Computed values

volume diffusion of oxygen in rhodium / RPBE (remark: the same calculation in r2SCAN missed its lab check) / diffusion activation energy Q, including any defect formation: 1.33 eV
moly disilicide [I4/mmm], Sc_Mo defect / optB86b-vdW on r2SCAN geometries (remark: not checked against measurements; may not be converged with the cell's size) / solution energy of Sc relative to bulk Sc and bulk Mo: 1.44 eV
IrAl [Pm-3m], Ru migration by the vacancy mechanism, starting from Ru on Al's site and a vacancy of Al, whose lowest pair has Ru moved to Ir's site / PBEsol on r2SCAN geometries (remark: not checked against measurements; the host rearranges differently round the pair and the lone vacancy) / impurity–vacancy binding energy (positive if attractive): 0.10 eV
gallium monophosphide, Re_Ga defect, N↑ − N↓ equivalent to 0 μB at q = 0 and 1 μB at q = -1 / r2SCAN meta-GGA (remark: such values missed their lab check) / photoluminescence linewidth at 0 K for recombination of a conduction-band electron with the defect in charge state 0: 0.13 eV / luminescence band width at 0 K for capture of a hole by the defect with charge -1: 0.14 eV
CuCl(110) facet, reaction Cu* + Cl* + HI(g) → Cu vacancy + CuI(g) + HCl(g) at a top Cu atom (originally bonded to 3 Cl), 1.60 nm² slab cell / HSE06-D3(BJ)//r2SCAN+rVV10 (remark: r2SCAN+rVV10 missed its lab check on which materials etch; the whole slab distorted, so it may not be the real surface) / overall energy of reaction per atom etched: 2.45 eV
zirconium [P6_3/mmc], Re diffusion via vacancies, occupying the Zr lattice site, associated with a missing Zr atom / RPBE on r2SCAN geometries (remark: the same calculation in r2SCAN missed its lab check on differences between solutes) / intrinsic diffusion activation energy (equilibrium vacancies): 2.78 eV / activation energy of diffusion at a fixed vacancy concentration: 0.72 eV
Si-Si bond-breaking attack of OH⁻(aq) on the SiF3-Si(OH)3 cluster model of silicon, with 3 extra explicit water molecules and 1 M etchant, via an associative route / LC-ωPBE-D3(BJ)/SMD//B3LYP-D4 (remark: this method missed its lab check) / ΔG‡ at 25 °C (maximum rise in G from the reactants or any prior minimum): 110.7 kJ/mol / per-bond log10 TST rate (rate in s⁻¹) for 1 M etchant at T = 25 °C: -6.6
Mn/Al(111) (single adatom, B step, triangular microfacet) / DFT (PBEsol) (remark: the same calculation in r2SCAN+rVV10 missed its lab check on metal adatoms; the adatom is metastable, as it's lower once it enters or rearranges the surface) / step-foot adsorption energy, E_ads = E(slab+atom) − E(slab) − E(atom): -3.543 eV
non-crystalline In-Zn oxide of metal composition In:Zn = 2:1, O atom (of a hydroxyl; neighbours In at 2.22 Å (which has 6 O), In at 2.25 Å (6 O), In at 2.37 Å (6 O); H at 0.983 Å; 0.98 Å from the defect) at interstitial H (charge +1; as a hydroxyl; nearest metals In at 2.7 Å, In at 2.8 Å, Zn at 2.8 Å, In at 2.9 Å and In at 3.1 Å), broadened by 1 eV, energy scale aligned to the experimental peak of ZnO / r2SCAN with half a core hole (remark: not checked against measurements; a learned potential made the glass) / O K-edge XAS peak cross-section (1st of 2 peaks): 0.83 Mb / O K-edge absorption cross section at the 2nd of 2 peaks: 1.49 Mb
one Ni atom filling a single Ti vacancy 5.1 Å beneath the Si/Ti-terminated (210) facet of TiSi, lattice constants b < c < a / rev-vdW-DF2 (remark: this method missed its lab check on pure metals) / Ni-for-Ti replacement energy (reference states: ferromagnetic solid for Ni, elemental solid for Ti): 2.15 eV
amorphous mixed oxide of indium, gallium and zinc in the atomic proportions 2:3:1, O atom (bonded to 2 Ga and 1 Zn; 3.10 Å from the defect) at an O vacancy (charge +2; the missing O was bonded to 1 In and 2 Ga; nearest metals Ga at 2.3 Å, Ga at 2.4 Å, In at 2.6 Å, Zn at 2.8 Å and Ga at 3.1 Å) / r2SCAN meta-GGA (remark: such values missed their lab check; a learned potential made the glass; includes a lasting rearrangement of the glass; the sign means little, as η is near 1) / ¹⁷O QCC (C_Q): -4.11 MHz / asymmetry parameter η of the electric field gradient tensor: 0.99
solid Zr(C7H15N2O)4 (C7H15N2O has SMILES CCN(C)C([O-])=NC(C)C), molecular crystal, space group P21/c, 4 formula units per primitive cell, hypothetical packing copied from the Hf analogue / r2SCAN+rVV10//rev-vdW-DF2 (remark: the same calculation in rev-vdW-DF2 missed its lab check on differences between like compounds) / vibrationless sublimation energy Δ_subE at 0 K: 188.4 kJ/mol / subl. enthalpy (298 K, ΔE_static − 2RT approximation): 183.4 kJ/mol
non-crystalline GeSe, reaction Ge-Ge + NH3 → Ge-NH2 + H-Ge of one molecule with one Ge-Ge bond, at one representative 2.64 Å bond, attacked Ge coordinated to 2 Se and 1 Ge, leaving Ge coordinated to 2 Se and 2 Ge at 109°, 111° and 131° to that bond / rev-vdW-DF2 on r2SCAN+rVV10 geometries (remark: barely checked against measurements; a learned potential made the glass; other bonds change too; probably about 0.2 eV too low, to judge by coupled cluster on molecules; includes a lasting rearrangement of the glass) / energy of the transition state with respect to the separated reactants (free molecule and glass): 2.33 eV
hydroxylated (0001) surface of α-Al2O3 with a bridging OH density of 15.3 nm⁻², reaction O-AlMe(OiPr)* + OH → O-Al(OH)(OiPr)* + Me (ligand's substitution by a radical; following O-H* + AlMe2(OiPr) → O-AlMe(OiPr)* + CH4; the grafted Al is bonded to one O and one OH of the surface), in-plane supercell area 1.37 nm² / RPBE//r2SCAN+rVV10 (remark: not checked against measurements; no saddle was found) / overall barrier height, largest energy difference between any state and a later, higher one, counting desorption: 0.00 eV
non-crystalline In-Zn oxide of metal composition In:Zn = 1:2, O atom (neighbours Zn at 2.04 Å (which has 4 O), In at 2.11 Å (5 O), In at 2.19 Å (5 O), In at 2.33 Å (6 O)), melt-quench model no. 2, without defects, 1 eV smearing, energy calibration from the experimental ZnO peak position / r2SCAN with half a core hole (remark: not checked against measurements; a learned potential made the glass) / O K-edge XAS peak cross-section (1st of 2 peaks): 1.01 Mb / O K-edge absorption cross section at the 2nd of 2 peaks: 0.89 Mb
tungsten(IV) sulfide [P6_3/mmc], 2H, tensile loading ∥ [2-1-10], uniaxial stress state / optB88-vdW (remark: the structure may change to another form before the highest stress) / σ_true (tension, ε = 15.3%): 17.7 GPa / σ_true (tension, ε = 15.6%): 17.8 GPa / σ_true (tension, ε = 16.2%): 18.1 GPa / σ_true (tension, ε = 16.9%): 18.3 GPa / σ_true (tension, ε = 17.5%): 18.3 GPa / σ_true (tension, ε = 20%): 19.1 GPa